Computed values

Formula & Symmetry & Functional & Result \\
\hline
Au$_{8}$Sn & No. 71 & DFT-r2SCAN & interband ε2 (3 eV) 7.6; interband ε2 (5 eV) 5.2 \\
LaPt$_{2}$Sr$_{3}$ & No. 12 & DFT-r2SCAN & formation energy -0.78 eV per atom \\
Ni2TaSn & P63/mmc & DFT-r2SCAN & field gradient Vzz (Ni) -0.58 ×10²¹ V/m²; field gradient's asymmetry (Ni) 0.00; quadrupole coupling size (Ni) 2.27 MHz; highest NQR line (Ni) 1.13 MHz; field gradient Vzz (Ta) -17.1 ×10²¹ V/m²; field gradient's asymmetry (Ta) 0.00 \\
F$_{6}$LiPtTl & No. 163 & DFT-r2SCAN & hole mass (in the ab plane) 4.8 m_e; hole mass (along c) 1.5 m_e \\
NaBrO2·3H2O & P-1, no. 2 & r2SCAN+rVV10 & mean Bader charge (Na) 0.89 e; mean Bader charge (H) 0.62 e; mean Bader charge (Br) 1.12 e; mean Bader charge (O) -1.15 e \\
La2YSb3 & P-3m1 & r2SCAN+rVV10 & mean Bader charge (La) 1.59 e; mean Bader charge (Y) 1.75 e; mean Bader charge (Sb) -1.64 e \\
C$_{8}$H$_{9}$NS & No. 14 & r2SCAN+rVV10 & hole mass (at 14° from the normal to the ab plane) 3.5 m_e; hole mass (along b) 11 m_e; hole mass (at 14° from a) 12 m_e \\
Zr4CoAg & P4/mcc & DFT-r2SCAN & mean Bader charge (Zr) 0.79 e; mean Bader charge (Co) -1.90 e; mean Bader charge (Ag) -1.25 e \\